{"formula": "HZO (HfZrO₄)", "sg": "P1̄, no. 2", "case": "Na replacing Hf (Na_Hf), ordered alloy", "xc": "DD-RSH-CAM", "d_min(Na–O), q = -3 [angstrom]": 2.20, "off-centre displacement of the Na atom at charge -3 [angstrom]": 0.07}
{"formula": "α-tellurium dioxide", "case": "interstitial Na atom (Naᵢ)", "xc": "DD-RSH-CAM", "remark": "this charge state isn't settled", "d_min(Na–O), q = -1 [angstrom]": 2.13}
{"formula": "zircon-type ZrSiO₄", "case": "interstitial Na atom (Naᵢ)", "xc": "DFT-HSE06", "d_min(Na–O), q = +1 [angstrom]": 2.01, "d_min(Na–O), q = 0 [angstrom]": 2.03}
{"formula": "tetragonal PbTiO3", "sg": "P4mm", "case": "interstitial Na", "xc": "DD-RSH-CAM", "d_min(Na–O), q = +1 [angstrom]": 2.20}